With DFT-PBEsol, we obtain for the band of the Si-Cl stretch of Cl bonded to Si (mixed with the Si-Si stretch of Si bonded to three Cl and Si; one mode per cell) at the reacting site after the step Si-H* + SiCl4 → Si-SiCl3* + HCl on Si(100)-(2×1) with the dangling bond of each dimer atom saturated by H (1.2 nm² cell) (remark: not checked against measurements; the product may have lower forms) an IR intensity per cell with the field normal to the surface of 29 km/mol.
With r2SCAN+rVV10, we obtain for the band of the symmetric Si-O stretch of O bonded to two Si (mixed with the symmetric Si-C stretch of CH3 bonded to Si; rock of CH3 bonded to Si; one mode per cell) at the reacting site after the step O-H* + SiMe2(NMe2)2 → O-SiMe2(NMe2)* + HNMe2 on α-cristobalite SiO2(101) with 4.9 single silanols per nm² (1.6 nm² cell) (remark: not checked against measurements; the product may have lower forms; less sure, as it couples to atoms that were held) an IR intensity per cell with the field normal to the surface of 0.0 km/mol.